GaN, N-site As paired with a N vacancy (As_N–V_N), spin magnetic moments of 1 and 0 μB in charge states +2 and +1, respectively by HSE06 (remark: one charge is never the lowest (negative U)) -> mass-weighted lattice relaxation ΔQ between the +2 and +1 charge states 3.14 amu^½ Å, max. atomic displacement, +2/+1 0.21 Å
homogeneous gas-phase protolytic reaction between SiH2I2 and CH3CH(CH3)OH producing SiH2IOCH(CH3)2 and HI by transition-state theory with Eckart tunneling on ωB97M-V//ωB97X-D3(BJ) (remark: this method missed its lab check on rates) -> common logarithm of the limiting high-pressure reaction probability per collision at 100 °C -8.3, common logarithm of the limiting high-pressure reaction probability per collision at 200 °C -7.9, common logarithm of the limiting high-pressure reaction probability per collision at 300 °C -7.6, common logarithm of the limiting high-pressure reaction probability per collision at 400 °C -7.4